When the (001) face of O8Pb2TeU [P21/c, No. 14] (thickness t = 11.9 Å) is calculated with r2SCAN, the calculated VBM–CBM gap is 2.04 eV. We ran MACE-MPA-0 (machine-learned potential) on a neutral Hf-on-Pd antisite defect (site 1 of 4) in HfPd9Sn2 [P4/mmm, No. 123] (24-atom cell, μi = μi(pure element)) and found that its defect formation energy is 1.85 eV. When C4GaTi8 [I4/m, No. 87] is calculated with HLE17, the electronic density of states near the Fermi level (within about 0.4 eV) is 0.743 states/eV per atom. When AuNi2Ta [Fmmm, No. 69] is calculated with r2SCAN, the a is 5.573 angstrom, the b-axis lattice constant is 5.584 angstrom, the length of lattice vector c is 7.054 angstrom, the D_calc is 14.99 g/cm^3, the average nearest-neighbor distance is 2.646 angstrom and the mean nearest-neighbour (NN) distance of nickel for a coordination number of 12 is 2.694 angstrom. When AgTa2 [P-1, No. 2] is calculated with EAM (force field) (remark: doubtful: it relaxed to a cell whose proportions differ from the given one's by over 8%), the atomic volume is 18.3 Å3/atom. We ran PBEsol on Fe substituting for Nb in Nb [Im-3m] (1 in 32) and found that its electronic density of states near the Fermi level (within about 0.4 eV) is 1.308 states/eV per atom. We ran r2SCAN on the (110) face of Cu2F6La [C2/m, No. 12] (thickness t = 14.7 Å) and found that its electronic density of states near the Fermi level (within about 0.2 eV) is 0.407 states/eV per atom, its spin polarization near EF is -100 % and its largest local magnetic moment (spin contribution) is 0.464 μB. We ran PBEsol on the (100) face of NbRu5 [Cmmm, No. 65] (thickness t = 3.8 Å) and found that its work function Φ is 4.50 eV. When the (111) face of NNi8 [Fm-3m, No. 225] (thickness t = 4.1 Å) is calculated with HISS, the calculated VBM–CBM gap is 0.00 eV. When a neutral Mg monovacancy (site 1 of 4) in AlIn2Mg9 [P4/mmm, No. 123] (48-atom cell, μi = μi(pure element)) is calculated with LDA (remark: doubtful: it includes the strain energy of another functional's geometry), the defect formation energy is 0.85 eV. We ran SOGGA on NiTaV2 [Ama2, No. 40] and found that its formation energy per atom is -0.10 eV per atom. We ran r2SCAN on Al substituting for Ge (site 2 of 2) in Y8Ge5S [I-4] (1 in 10) and found that its a is 8.761 angstrom, its length of lattice vector c is 8.891 angstrom, its average nearest-neighbor distance at the 8-coordinate dopant site is 3.083 angstrom and its lattice volume change on a per-atom basis is 0.945 %. We ran HSE06 on a neutral La-on-Sr antisite defect in Ca3LaSr2Te6 [C2/m, No. 12] (36 atoms per supercell) and found that its electronic density of states near the Fermi level (within about 0.4 eV) is 0.252 states/eV per atom. When N-site S in As3Ga6NP2 [Pm, No. 6] (substituted fraction x = 1/4) is calculated with r2SCAN+rVV10, the calculated occupied-unoccupied gap is 0.000 eV. We ran HSE06+D3 on a two-dimensional (2D) nanosheet of I4MgV [P2/m, No. 10] (2L) and found that its IP is 6.34 eV. We ran MACE-MPA-0 (machine-learned potential) on Se-site Br (site 1 of 8) in a sheet of HfSe8Ta2Ti (substituted fraction x = 1/32) and found that its substitution energy E_sub is -0.51 eV. When AuSb3Sn4 [Pmn21, No. 31] is calculated with r2SCAN-L, the electronic density of states near the Fermi level (within about 0.4 eV) is 0.176 states/eV per atom. We ran r2SCAN on the (100) face of GaGe2Na5 [P21/m, No. 11] (thickness t = 11.1 Å) and found that its surface energy γ is 0.38 J m⁻². When the (11-20) face of CoCuRu2 [P-6m2, No. 187] (thickness t = 6.5 Å) is calculated with HSEsol, the calculated VBM–CBM gap is 0.00 eV. When a neutral O monovacancy (site 3 of 3) in BaO3Ti [C2/m, No. 12] (30 atoms per supercell) is calculated with r2SCAN, the mean outward relaxation of the nearest neighbours around the defect is 0.592 angstrom and the largest atomic shift in the host crystal is 1.198 angstrom. When the (11-20) surface of Ca2H3Br [P-3m1] (11.6 Å film) is calculated with HISS, the conduction band minimum below the vacuum level is 0.94 eV. We ran rev-vdW-DF2 on Nb-site Ta (site 3 of 3) in Nb3S8W [Cm, No. 8] (substituted fraction x = 1/12) and found that its electronic density of states near the Fermi level (within about 0.4 eV) is 0.553 states/eV per atom. We ran PBEsol on W-site Au in Rh3W [P63/mmc, No. 194] (substituted fraction x = 1/6) and found that its electronic density of states near the Fermi level (within about 0.4 eV) is 0.856 states/eV per atom. When F-site Br (site 1 of 2) in CdF6Fr2K [I4/m, No. 87] (substituted fraction x = 1/18) is calculated with PBEsol (remark: doubtful: the average over energy may be far from the value at the Fermi level itself, and can even change the other way), the electronic density of states near the Fermi level (within about 0.4 eV) is 0.692 states/eV per atom.